First-principles data

- Nd3InN (Pm-3m): DFT (PBEsol) DOS near E$_F$ (about ±0.2 eV) 6.083 states/eV per atom, near-E$_F$ spin polarization 88.35 %, max. atomic spin moment m$_s$ 3.128 μB
- ZrS (P4/nmm, No. 129): r2SCAN-L DOS near E$_F$ (about ±0.2 eV) 0.678 states/eV per atom, average Fermi velocity 4.521 10⁵ m/s